Calculated properties

Crystal  Symmetry  measured  Theory  Formation energy [eV per atom]
Rb3Ba2BiI4  P63/mmc  -  DFT (r2SCAN)  -1.6
AuIrF8  P21  -  DFT-PBE  -1.3
YAlF6  Fm-3m  -  DFT-PBE  -3.8
CsLuO2  P63/mmc  -  DFT (r2SCAN)  -2.9
RbGdS2  R-3m  -  DFT-PBE  -1.9
Na2PdC2  P-3m1  -  DFT (r2SCAN)  0.0
CsTaCl6  F-43m  CsTaCl6 (phase not stated): formation enthalpy -1.8267 eV/atom (single crystal, 298 K)  rev-vdW-DF2  -1.7
ScNiAl  Cmcm  -  DFT (r2SCAN)  -0.6
sodium lanthanum sulfide (NaLaS2)  R3m  -  r2SCAN+rVV10  -2.1
BaGe6  R-3c  -  DFT (r2SCAN)  -0.1
Na3LiCo2O6  P1  -  DFT (r2SCAN)  -1.5
CsUS3  P63/mmc  -  r2SCAN+rVV10  -1.6
K3TeF  Pm-3m  -  r2SCAN+rVV10  -2.0
MgPtO3  R-3  -  vdW-DF-cx  -1.5
LiTbCu2P2  P-3m1  -  DFT (r2SCAN)  -0.9
MnCoNi2  I4/mmm  -  DFT (r2SCAN)  -0.1
PdPtCu  R3m  -  DFT (r2SCAN)  -0.1
Cs2TlBiBr6  I4/m  -  r2SCAN+rVV10  -1.4
CuGaBr4  I-4  -  DFT-PBE  -0.7
TiBe5  P6/mmm  -  DFT (r2SCAN)  -0.2
GdBiV2O8  I-4  -  DFT (r2SCAN)  -2.7
Ga4B9N9S4  P3m1  -  r2SCAN+rVV10  -1.2
Rb3CrS4  Fmm2  -  DFT (r2SCAN)  -1.1
zircon-type holmium chromate  -  -  DFT-PBE  -2.6
BaGaSi  P-6m2  -  DFT (r2SCAN)  -0.6
scandium niobate (ScNbO4)  P4/nbm  -  r2SCAN+U  -3.4
Ba8Mn13Ge3O40  P-1  -  r2SCAN+U  -2.2
antimony trifluoride (SbF3)  P42/mnm  SbF3 (orthorhombic, Ama2): formation enthalpy -915.5 kJ/mol (298 K)  r2SCAN+D4  -2.5
TiBAsO6  P2  -  hybrid DFT (HSE06)  -2.2
cubic double perovskite Sr2MnMoO6  -  -  hybrid DFT (HSE06)  -2.5
FeV2Se4  P2/m  -  DFT (r2SCAN)  -0.8
chromium antimonate (CrSbO4)  I41md  -  r2SCAN+U  -2.0